[HISS] nitrogen vacancy (V_N) close to the interface of single-layer WSe2 with h-BN, 1.9 Å into the h-BN from interface 1 (remark: one site in one model; one charge is only metastable; includes a wider rearrangement of the stack; the same calculation in HSE06 missed its lab check): thermodynamic charge transition level ε(+1/0) relative to the valence band maximum of monolayer WSe2 = 1.91 eV
[HSE06+D3(BJ)] Se vacancy near the amorphous Al2O3/monolayer WSe2 interface, 1.5 Å into the monolayer WSe2 from interface 2, at a site bonded to 3 W (remark: one site in one model; this method missed its lab check): thermodynamic charge transition level ε(0/-1) relative to the valence band maximum of monolayer WSe2 = 1.19 eV, (0/-1) thermodynamic charge transition level referenced to the conduction-band minimum of monolayer WSe2, positive downward = 0.56 eV, thermodynamic charge-state transition energy (0/-1) measured from the valence band top of amorphous Al2O3 = 3.38 eV, trap depth below the conduction band of amorphous Al2O3, 0/-1 transition = 2.06 eV